{"formula": "alpha-alumina", "sg": "R-3c", "case": "Zn_{Al}–Zr_{Al} pair, charge +1, spin 1/2, about C1 symmetry, nucleus: Zn with 5 O at 1.88 to 2.23 Å, part of the defect, 2.41 Å from the atom with the most spin", "xc": "PBEsol on HSE06 geometries", "zinc-67 nuclear quadrupole coupling constant (NQCC) [MHz]": 31.9, "local spin population from Voronoi analysis [electrons]": 0.050}
{"formula": "ZnO (zinc oxide)", "case": "point defect Os_{Zn}, charge +1, spin 3/2, about Cs symmetry, nucleus: Zn with 4 O at 1.92 to 2.07 Å, 2.96 Å from the atom with the most spin, mean of 2 alike", "xc": "r²SCAN on HSE06 geometries", "remark": "the ground state is unsure", "zinc-67 nuclear quadrupole coupling constant (NQCC) [MHz]": 27.1, "local spin population from Voronoi analysis [electrons]": 0.007}
{"formula": "AlN (aluminum nitride)", "case": "point defect Zn_{Al}, charge +1, spin 1, about Cs symmetry, nucleus: Zn with 4 N at 1.92 to 2.15 Å, part of the defect, 2.12 Å from the atom with the most spin", "xc": "PBEsol on HSE06 geometries", "zinc-67 nuclear quadrupole coupling constant (NQCC) [MHz]": -35.3, "local spin population from Voronoi analysis [electrons]": 0.116}
{"formula": "InGaZnO4", "sg": "P2/m", "case": "N on O's site next to N on O's site, Ga and Zn ordered in rows, charge -1, spin 1/2, on the O site with 2 Ga and 2 Zn at a mean 2.03 Å and the O site with 2 Ga and 2 Zn at a mean 2.03 Å, about C1 symmetry, nucleus: Zn with 1 N at 1.98 Å and 3 O at 1.98 to 2.01 Å, 1.98 Å from the atom with the most spin", "xc": "DD-PBE0 on HSE06 geometries", "zinc-67 nuclear quadrupole coupling constant (NQCC) [MHz]": -13.5, "local spin population from Voronoi analysis [electrons]": 0.004}
{"formula": "Si (silicon)", "case": "Zn_{Si}–Ni_{i} pair, charge -1, spin 1/2, about Cs symmetry, nucleus: Zn with 4 Si at 2.31 to 2.52 Å and 1 Ni at 2.38 Å, part of the defect, 2.38 Å from the atom with the most spin", "xc": "HSE06 hybrid DFT", "zinc-67 nuclear quadrupole coupling constant (NQCC) [MHz]": 32.5, "electric field gradient asymmetry parameter": 0.60, "local spin population from Voronoi analysis [electrons]": 0.089, "net p-electron spin within the atom's projector augmented-wave sphere [electrons]": 0.038, "integrated d spin density inside the atomic PAW sphere [electrons]": -0.002}
{"formula": "β-gallium oxide", "case": "Si_{Ga}–Zn_{Ga} pair, charge +1, spin 1/2, on the Ga site with 4 O at a mean 1.84 Å and the Ga site with 4 O at a mean 1.84 Å, about C1 symmetry, nucleus: Zn with 4 O at 1.88 to 2.02 Å, part of the defect, 2.02 Å from the atom with the most spin", "xc": "HSE06 hybrid DFT", "zinc-67 nuclear quadrupole coupling constant (NQCC) [MHz]": -27.2, "electric field gradient asymmetry parameter": 0.80, "local spin population from Voronoi analysis [electrons]": 0.002, "s-orbital spin population in the atom's PAW sphere [electrons]": -0.003, "net p-electron spin within the atom's projector augmented-wave sphere [electrons]": -0.005, "integrated d spin density inside the atomic PAW sphere [electrons]": 0.010}